| formula | system | theory | remark | adsorption energy (negative values indicate binding) [eV] | change in adsorption energy relative to the clean surface (positive = weaker binding) [eV] |
|---|---|---|---|---|---|
| Ru(EtCp)2 adsorbed on Ru(0001) precovered with 5.0 O per nm² | 1.59 nm² cell | rev-vdW-DF2 | this method missed its lab check on clean surfaces | -1.45 | 0.01 |